The (B(Al)–Mg(Al)) defect complex in AlN was studied in PBE0, where its binding energy E_b ((B(Al)-Mg(Al))^{•} formed from B(Al)^{•} + Mg(Al)^{×}, isolated defects minus complex) equals 0.50 eV, its binding energy E_b ((B(Al)-Mg(Al))^{×} formed from B(Al)^{×} + Mg(Al)^{×}, isolated defects minus complex) equals 0.82 eV and its binding energy E_b ((B(Al)-Mg(Al))′ formed from B(Al)^{×} + Mg(Al)′, isolated defects minus complex) equals 0.12 eV. Within HSE06 hybrid DFT, the (Mg(Al)–H(i)) defect complex in rhombohedral LaAlO3 (R-3c) is found to have a binding energy E_b ((Mg(Al)-H(i))^{••} formed from Mg(Al)^{•} + H(i)^{•}, isolated defects minus complex) of 0.18 eV, a binding energy E_b ((Mg(Al)-H(i))^{•} formed from Mg(Al)^{×} + H(i)^{•}, isolated defects minus complex) of 0.31 eV, a binding energy E_b ((Mg(Al)-H(i))^{×} formed from Mg(Al)′ + H(i)^{•}, isolated defects minus complex) of 0.40 eV and a binding energy E_b ((Mg(Al)-H(i))′′ formed from Mg(Al)′ + H(i)′, isolated defects minus complex) of 0.09 eV. Within r2SCAN meta-GGA, the (As(N)–In(Ga)) defect complex in GaN is found to have a binding energy E_b ((As(N)-In(Ga))^{•} formed from As(N)^{•} + In(Ga)^{×}, isolated defects minus complex) of -0.19 eV and a binding energy E_b ((As(N)-In(Ga))^{×} formed from As(N)^{×} + In(Ga)^{×}, isolated defects minus complex) of -0.25 eV. The (Zn(Ga)–V(Ga)) defect complex in InGaZnO4 (P2/m) (an ordered alloy) was studied in HSE06 hybrid DFT (remark: Zn_Ga–v_Ga(-4) may not be converged; v_Ga can rearrange into a lower defect), where its binding energy E_b (Fermi energy at the conduction band edge, isolated defects minus complex) equals -1.22 eV. The (In(Hf)–N(O)) defect complex in monoclinic HfO2 was studied in r2SCAN meta-GGA, where its binding energy E_b ((In(Hf)-N(O))^{••••} formed from In(Hf)^{×} + N(O)^{••••}, isolated defects minus complex) equals 1.49 eV, its binding energy E_b ((In(Hf)-N(O))^{•••} formed from In(Hf)′ + N(O)^{••••}, isolated defects minus complex) equals 1.56 eV, its binding energy E_b ((In(Hf)-N(O))^{•} formed from In(Hf)′ + N(O)^{••}, isolated defects minus complex) equals 0.91 eV and its binding energy E_b ((In(Hf)-N(O))′′ formed from In(Hf)′ + N(O)′, isolated defects minus complex) equals -0.22 eV. The (Al(Ge)–N(O)) defect complex in tetragonal GeO2 was studied in HSE06 hybrid DFT (remark: Al_Ge–N_O(+3) has rearranged away from the named sites; the host may rearrange around N_O(+4)), where its binding energy E_b ((Al(Ge)-N(O))^{•••} formed from Al(Ge)′ + N(O)^{••••}, isolated defects minus complex) equals 2.81 eV. Within PBE0, C on B's site next to N on B's site in h-BN (P63/mmc) (remark: the host may rearrange around N_B(-1)) is found to have a binding energy E_b ((C(B)-N(B))′ formed from C(B)^{×} + N(B)′, isolated defects minus complex) of 1.32 eV. Within r2SCAN meta-GGA, the (V(Hf)–V(O)) defect complex in ordered Hf0.5Zr0.5O2 (Pc) (an ordered alloy) (remark: the host may rearrange around v_Hf–v_O(+1); the host may rearrange around v_Hf(-1); v_Hf can rearrange into a lower defect) is found to have a binding energy E_b ((V(Hf)-V(O))^{•} formed from V(Hf)′ + V(O)^{••}, isolated defects minus complex) of 1.62 eV.